formula, system, theory, remark, "ΔE_sol (free gas → dissolved state, negative if exothermic) [eV]", solution-energy zero-point correction ΔE_ZPE [eV]
a-Si₄O₅N₂, "one N2 molecule, lowest-energy solute site in one amorphous cell, centred 3.06 Å from the nearest atom of the solute-free host, minimum solute–host separation r(N–O) = 2.93 Å", r2SCAN+rVV10, not checked against measurements; a learned potential made the glass, -0.28, 0.03